DFT results

## monoclinic In2AlGaS4 (C2)
r²SCAN results
formation energy: -0.78 eV per atom

## antiperovskite Sc3InN (Pm-3m)
BEEF-vdW results
formation energy: -1.08 eV per atom

## Ag3InSb2 (I4/mmm)
r²SCAN results
formation energy: 0.14 eV per atom

## orthorhombic Zn5STe4 (Imm2)
LDA results
formation energy: -0.46 eV per atom

## Sc2LaCu (P4mm)
GGA-PBEsol results
formation energy: -0.03 eV per atom

## tetragonal ScCdAg2 (P4mm)
r²SCAN results
formation energy: -0.18 eV per atom

## Ba2LaNbO6 (I4/m)
vdW-DF results
remark: doubtful: it includes the strain energy of another functional's geometry
formation energy: -3.31 eV per atom

## cubic Lu2PtPd (Fm-3m)
OFR2 results
formation energy: -1.10 eV per atom

## orthorhombic V6Mo3W (Amm2)
PET-OMAD-S (machine-learned potential) results
formation energy: -0.10 eV per atom

## Pt3Se4S4 (R3)
r²SCAN results
formation energy: -0.19 eV per atom

## monoclinic BaLaI5 (C2/c)
r²SCAN results
formation energy: -2.05 eV per atom

## YInI4 (C2/m)
rVV10 results
formation energy: -1.43 eV per atom

## MgAg2GeS4 (P-42m)
r2SCAN+D3(BJ) results
formation energy: -0.66 eV per atom

## orthorhombic BaSrSi (Pnma)
r²SCAN results
formation energy: -0.47 eV per atom

## tetragonal Sb4AlNAs4 (I-4)
GGA-PBEsol results
formation energy: 0.22 eV per atom

## BaCuZn3 (I4mm)
PET-OMAD-S (machine-learned potential) results
remark: doubtful: it relaxed to a cell whose proportions differ from the given one's by over 8%
formation energy: -0.10 eV per atom

## tetragonal NbV2Al (I4/mmm)
PET-OMat-S (machine-learned potential) results
formation energy: -0.11 eV per atom

## orthorhombic La2Si3 (Imm2)
GGA-PBEsol results
formation energy: -0.67 eV per atom

## rhombohedral Na2SiTeO6 (R3)
GGA-PBEsol results
formation energy: -1.88 eV per atom

## hexagonal BaPtTe (P6_3/mmc)
r²SCAN results
formation energy: -1.30 eV per atom

## monoclinic CdPb3Se2STe (Cm)
r²SCAN results
formation energy: -0.54 eV per atom

## cubic Fe3Ir (Pm-3n)
HSE results
formation energy: -0.20 eV per atom

## orthorhombic NbTiMo4 (Cmm2)
HSE results
formation energy: -0.04 eV per atom

## SrCaI4 (Cmmm)
LDA results
formation energy: -1.97 eV per atom

## rhombohedral Ta2BeNb3 (R-3m)
GGA-PBEsol results
formation energy: 0.16 eV per atom

## orthorhombic MoWSi4 (Cmmm)
r²SCAN results
formation energy: -0.39 eV per atom

## tetragonal MgAgCu (P4/nmm)
rVV10 results
remark: doubtful: it includes the strain energy of another functional's geometry
formation energy: -0.10 eV per atom

## PbGe8C (R3m)
r2SCAN+rVV10 results
formation energy: 0.39 eV per atom

## Cr3Ge (Pm-3n)
HSE results
formation energy: 0.69 eV per atom

## tetragonal LaAuSi (I-4m2)
GGA-PBEsol results
formation energy: -0.84 eV per atom

## half-Heusler ScPdSb (F-43m)
RPA@r2SCAN results
formation energy: -1.13 eV per atom

## trigonal WMo3N4 (P-3m1)
r2SCAN+SOC results
formation energy: -0.42 eV per atom